{"formula": "the gas-phase reaction Si(OMe)3(OtBu) → Si(OH)(OMe)3 + Me2C=CH2", "xc": "r²SCAN-D4//PBE0-D3(BJ)", "remark": "not checked against measurements", "reaction enthalpy at 298 K [kJ/mol]": 64.4}
{"formula": "wurtzite Zn0.67Mg0.33O with Zr on 4.17% of the cation sites and compensating vacancies on 4.17% of the cation sites", "case": "stress-free, one quasi-random Zn28Mg16Zr2O48 cell, single domain", "xc": "LDA", "remark": "the same calculation in r2SCAN+rVV10 missed its lab check", "piezoelectric constant d33 [pm/V]": 33.1, "piezoelectric constant d31 [pm/V]": -12.7, "piezoelectric constant d15 [pm/V]": -9.0, "piezoelectric constant d33,f of a clamped film (along c) [pm/V]": 13.19}
{"formula": "Si2N2O", "sg": "Cmc21", "case": "N on O's site, charge 0, spin 1/2, about Cs symmetry, nucleus: Si with 1 O at 1.62 Å and 3 N at 1.72 to 1.73 Å, 3.14 Å from the atom with the most spin, mean of 2 alike", "xc": "DD-PBE0 on HSE06 geometries", "net spin on the atom (in its Voronoi cell) [electrons]": 0.000}
{"formula": "dissociation of adsorbed CH₃C(CH₂)N into adsorbed CH₃C(CH)N and H on Ni(111)", "xc": "RPBE//rev-vdW-DF2", "activation barrier from the adsorbed reactant [eV]": 0.66}
{"formula": "the gas-phase dissociative electron attachment e⁻ + NbO(OH) → Nb(OH) + O⁻", "xc": "r²SCAN-D4//ωB97X-D3(BJ)", "remark": "not checked against measurements", "thermochemical threshold energy at 0 K [eV]": 6.03}
{"formula": "pseudomorphic Rh on Pd(110)", "xc": "RPBE", "remark": "the same calculation in r2SCAN+rVV10 missed its lab check on wetting; the slab's magnetism may be an artefact", "energy per atom to add monolayer 2 from the unstrained bulk metal [eV]": 0.08, "energy per atom to bury the first monolayer under the substrate's top layer [eV]": -0.29}
{"formula": "gaseous Nb(OMe)", "case": "name: methoxoniobium", "xc": "CCSD(T)//ωB97X-D3(BJ)", "remark": "not checked against measurements", "vertical ionization energy [eV]": 6.56, "adiabatic ionization energy [eV]": 6.03, "vertical electron affinity [eV]": 0.79, "adiabatic electron affinity [eV]": 0.83, "anion vertical detachment energy [eV]": 0.85}
{"formula": "reaction RuCp2* → Ru(Cp)* + (Cp)* on Ru(0001) precovered with 5.0 O per nm²", "case": "slab area 1.59 × 10⁻¹⁴ cm² per cell", "xc": "RPBE//rev-vdW-DF2", "remark": "DFT didn't follow the whole path; the clean surface's value is doubtful", "energy of the transition state less that on the clean surface, both relative to the gas [eV]": 0.46}
{"formula": "atomic Si adsorbed on Si-terminated CoSi2(111) precovered with 16.1 Si per nm²", "case": "1.49 nm² cell", "xc": "RPBE//rev-vdW-DF2", "remark": "the same calculation in rev-vdW-DF2 missed its lab check on clean surfaces", "formation energy (against SiH4(g) and H2(g)) [eV]": 0.42}
{"formula": "gas-phase dissociative ionization e⁻ + V(OiPr)2 → V(OiPr) + OiPr⁺ (rearranged) + 2 e⁻", "xc": "r²SCAN-D4//ωB97X-D3(BJ)", "remark": "not checked against measurements", "thermochemical threshold energy at 0 K [eV]": 10.39}
{"formula": "aqueous cleavage of the Si-O bond of Si(OH)2-O in the ring Si(OH)2O(SiH2O)2 (a cluster model of strained SiO2) by HF with H3O⁺", "case": "explicit solvation by 3 extra waters, 1 molar etchant in preassociated form, associative channel", "xc": "ωB97M-V/SMD//B3LYP-D4", "remark": "this method missed its lab check", "Gibbs energy of the reactant complex relative to the separated reactants (25 °C) [kJ/mol]": 30.2, "Gibbs energy of the first transition state relative to the separated reactants (Si-F forms and H transfer, 25 °C) [kJ/mol]": 61.9, "Gibbs energy of the first intermediate relative to the separated reactants (adduct, 25 °C) [kJ/mol]": 49.0, "Gibbs energy of the second transition state relative to the separated reactants (H transfer, 25 °C) [kJ/mol]": 49.8, "Gibbs energy of the second intermediate relative to the separated reactants (adduct, 25 °C) [kJ/mol]": 38.4, "Gibbs energy of the product complex relative to the separated reactants (25 °C) [kJ/mol]": -1.5}
{"formula": "SiCl₄ on an initially clean (100) surface of NiO", "case": "0.73 intact molecules per nm²", "xc": "r²SCAN+rVV10", "remark": "no Hubbard U", "shortest bond from adsorbate Cl to surface Ni [Å]": 2.46, "shortest bond from adsorbate Si to surface O [Å]": 1.65, "largest change in Si-Cl bond length on adsorption [Å]": 0.163}
{"formula": "gas-phase ion-pair formation e⁻ + Ru(C2Me2)(CO)3 → Ru(C2Me2)(CO)2⁻ + CO⁺ + e⁻", "case": "C2Me2: 2-butyne", "xc": "B2GP-PLYP-D3(BJ)//ωB97X-D3(BJ)", "remark": "not checked against measurements", "thermochemical threshold energy at 0 K [eV]": 14.29}
{"formula": "tetragonal (P42/nmc) Hf0.5Zr0.5O2 with Si on 6.25% of the cation sites", "case": "clamped to the polar phase's (111) plane at -1% biaxial strain, in its own lowest orientation, one quasi-random Hf15Zr15Si2O64 cell", "xc": "r²SCAN+rVV10", "remark": "the tetragonal cell is distorted, and is tetragonal only on average", "mean Born effective charge of Si [e]": 3.91, "mean Born effective charge of Hf [e]": 5.23, "mean Born effective charge of Zr [e]": 5.31, "mean Born effective charge of O [e]": -2.59}
{"formula": "bare α-Al2O3(0001)", "case": "I atom (in I3Ti; bonded to Ti, and to Al of the surface; one of 3 alike) of reacted TiI4 (split into I3Ti (on Al and O) and I (on Al)), coverage 0.73 per nm²", "xc": "r²SCAN on r²SCAN+rVV10 geometries", "remark": "other products may be lower", "Bader charge of I (ground state) [e]": -0.60}
{"formula": "amorphous In-Ga-Zn oxide (In:Ga:Zn = 1:1:4)", "case": "O atom (neighbours Ga at 1.90 Å (which has 4 O), Zn at 1.94 Å (4 O), Zn at 1.98 Å (3 O), Zn at 2.06 Å (4 O); 3.45 Å from the defect) at an O vacancy (charge 0; the missing O was bonded to 4 Zn; nearest metals Zn at 1.5 Å, Zn at 1.8 Å, Zn at 1.9 Å, Zn at 2.8 Å and Zn at 3.3 Å)", "xc": "LAK ΔSCF on r²SCAN geometries", "remark": "not checked against measurements; a learned potential made the glass", "core-level O 1s binding-energy shift (relative to its element's mean in the defect-free film) [eV]": 0.25}
{"formula": "clean Si(100)-p(2×2) with buckled dimers", "case": "band of the Hf-N stretch of N bonded to two C and Hf (mixed with the rock of CH3 bonded to C; skeletal bend at N bonded to two C and Hf; 2 modes per cell) at the reacting site after the step Hf(NEtMe)4 → Hf(NEtMe)3* + NEtMe*, computational cell 1.2 nm² in area", "xc": "PBEsol", "remark": "not checked against measurements; the product may have lower forms", "infrared intensity (per cell, field normal to the surface) [km/mol]": 6.3}
{"formula": "Al₇GaN₈", "sg": "Cm", "case": "Cr dopant on an Al site, alloy with ordered site occupancy, 4b crystallographic site with 4 adjacent nitrogen atoms, 1.89 Å away on average", "xc": "r²SCAN with HSE06 band edges", "remark": "less sure for a partly filled d or f shell; a charge may not be stable; the host's gap may be too narrow; this method missed its lab check", "transition level above valence band (-1/-2) [eV]": 5.07, "transition level below conduction band (-1/-2) [eV]": 0.16}
{"formula": "hydroxylated (1̄11) face of monoclinic-phase ZrO₂ bearing 4.5 bridging OH groups per square nanometer", "case": "Zr atom (in C9H24N3Zr; bonded to 3 N, and to 2 O of the surface) of the adsorbed product of the step O-H* + Zr(NEtMe)4 → O-Zr(NEtMe)3* + HNEtMe, adsorption density 0.75 nm⁻²", "xc": "r²SCAN ΔSCF on r²SCAN+rVV10 geometries", "remark": "its lab check passed, but had no case like this; its calibration, in a metal, may not carry over; the product may have lower forms; less sure for a transition metal in a compound", "core-level Zr 3d5/2 binding energy (from the vacuum level of the adsorbate-free surface, calibrated to one measured line) [eV]": 185.27}
{"formula": "polar orthorhombic (Pca21) Hf0.5Zr0.5O2 with Y on 12.5% of the cation sites and compensating vacancies on 3.12% of the O sites", "case": "(001) film at -2% biaxial strain, one quasi-random Hf14Zr14Y4O62 cell, single domain, axis 1 the long one and 3 along the polarization as counted from fluorite", "xc": "PBEsol", "remark": "not checked against measurements", "elastic constant C11 [GPa]": 374, "elastic constant C22 [GPa]": 384, "elastic constant C33 [GPa]": 407, "elastic constant C23 [GPa]": 151, "elastic constant C13 [GPa]": 135, "elastic constant C12 [GPa]": 188}
{"formula": "thermally activated atomic layer deposition of TaSi₂ on the Si termination of TaSi₂(101̄2) by successive exposures to Ta[N(CH₃)₂]5, Si₂Cl₆ and then H₂", "case": "doses: 10 Pa for 2 s then 100 Pa for 10 s then 100 Pa for 10 s, with 5 s purges", "xc": "a mean-field microkinetic model on optB88-vdW//rev-vdW-DF2 (worse than guessing on published processes)", "remark": "this model missed its lab check; the model has no sink for the precursor's carbon, so any that stays limits growth; saturation is unsure, as dense layers rebuild the surface; no growth of TaSi2, with solid C favoured; that may be false, as this functional puts deposition too far uphill", "net Si growth per cycle (300 °C) [atoms/nm²]": 0.00, "net Ta growth per cycle (300 °C) [atoms/nm²]": 0.00}
{"formula": "amorphous InGaZnO4 of low density (5.24 g/cm³)", "case": "O atom (bonded to 1 In and 2 Ga at 1.82 to 2.05 Å), defect-free, quenched sample 5", "xc": "LAK on r²SCAN geometries", "remark": "such values missed their lab check; a learned potential made the glass", "quadrupole coupling C_Q of ¹⁷O [MHz]": 4.64}
{"formula": "zinc-blende InAs", "case": "Se dopant on an As site, in the q = +1 charge state", "xc": "PBEsol", "distance from Se to In (the 4 nearest In) [Å]": 2.76}
{"formula": "monoclinic HfO₂", "sg": "P2₁/c", "case": "Sc dopant on a Hf site, N↑ − N↓ equivalent to 2 μB at q = +1 and 1 μB at q = 0", "xc": "HISS", "remark": "the same atoms are lower as another defect; the host itself traps this carrier about as well; this method missed its lab check", "transition level above valence band (+1/0) [eV]": 0.80, "transition level below conduction band (+1/0) [eV]": 5.78}
{"formula": "0.5 ML O(3-fold hollow)/Mo(110)-(2×1)", "case": "Ti atom (in C6H18N3Ti; bonded to 3 N, and to 2 O of the surface) of the adsorbed product of the step Ti(NMe2)4 → Ti(NMe2)3* + NMe2*, adsorption density 0.89 nm⁻²", "xc": "r²SCAN ΔSCF on r²SCAN+rVV10 geometries", "remark": "not checked against measurements; the product may have lower forms; less sure for a transition metal in a compound", "core-level Ti 2p3/2 binding-energy shift (relative to Ti bonded to 4 N in gaseous Ti(NMe2)4, after adding the adsorbate-free surface's work function) [eV]": -0.09, "initial-state part of the Ti 2p3/2 shift (relative to Ti bonded to 4 N in gaseous Ti(NMe2)4, after adding the adsorbate-free surface's work function) [eV]": 2.61, "final-state (screening) part of the Ti 2p3/2 shift (relative to Ti bonded to 4 N in gaseous Ti(NMe2)4, after adding the adsorbate-free surface's work function) [eV]": -2.70}
{"formula": "[Cu(C₃H₆NO₂)(H₂O)₄]⁺ cation in water", "case": "octahedral, doublet, ligand bound by 1 amine N and 1 carboxyl O; ligand, in any protonation state: β-alaninate", "xc": "B3LYP-D4/C-PCM with 12 explicit outer waters", "mean bond length from Cu to the ligand's carboxyl O [Å]": 1.991, "mean bond length from Cu to the ligand's amine N [Å]": 2.000, "mean bond length from Cu to water [Å]": 2.284, "number of hydrogen bonds donated to the outer waters": 9, "number of hydrogen bonds accepted from the outer waters": 6}
{"formula": "polar orthorhombic (Pca21) ZrO₂ with Ce on 6.25% of the cation sites", "case": "single-domain (111) epitaxial film at 0% in-plane biaxial strain, single Zr₃₀Ce₂O₆₄ SQS, 1 ∥ long axis, 3 ∥ polarization defined relative to the fluorite phase", "xc": "r²SCAN+rVV10", "remark": "not checked against measurements", "elastic constant C11 [GPa]": 362, "elastic constant C22 [GPa]": 382, "elastic constant C33 [GPa]": 369, "elastic constant C23 [GPa]": 128, "elastic constant C13 [GPa]": 111, "elastic constant C12 [GPa]": 145}
{"formula": "low-density a-SiO₂", "case": "one CO2 molecule, most favorable site in one cell, center to nearest glass atom 3 Å before insertion, shortest contact after insertion 3.01 Å for C–O", "xc": "r²SCAN on r²SCAN+rVV10 geometries", "remark": "not checked against measurements; the glass is a bond-switching model", "solution energy (from the free gas, negative if bound) [eV]": -0.19}
{"formula": "adsorbed Ir(CH₂CHCH) on Ir(211)", "xc": "RPBE//rev-vdW-DF2", "remark": "the same calculation in rev-vdW-DF2 missed its lab check", "formation energy (against Ir(s), CH4(g) and H2(g)) [eV]": 2.95}
{"formula": "amorphous indium-zinc oxide (1:3 In:Zn)", "case": "Zn atom (bonded to 4 O; 2.64 Å from the defect) at interstitial H (charge -1; as H on metal; nearest metals Zn at 1.6 Å, Zn at 1.7 Å, Zn at 2.6 Å, Zn at 2.6 Å and Zn at 2.8 Å)", "xc": "HSE06 on r²SCAN geometries", "remark": "such values missed their lab check; a learned potential made the glass; usually not the lowest form at this charge; includes a lasting rearrangement of the glass", "quadrupole coupling C_Q of ⁶⁷Zn [MHz]": 16.4}
{"formula": "gas-phase reaction ZrCl(OiPr)3 → ZrCl(OiPr)2 + OiPr", "xc": "a collision-limit estimate on r²SCAN-D4//PBE0-D3(BJ)", "remark": "not checked against measurements", "log10 of an upper bound on the high-pressure rate constant in s⁻¹ (200 °C)": -31.1, "log10 of an upper bound on the high-pressure rate constant in s⁻¹ (300 °C)": -22.1, "log10 of an upper bound on the high-pressure rate constant in s⁻¹ (400 °C)": -15.8}
{"formula": "gaseous AlH(NH3)", "case": "name: amminehydridoaluminium", "xc": "ωB97M-V//ωB97X-D3(BJ)", "change in the cation's energy on relaxing from the neutral's geometry [eV]": -0.30}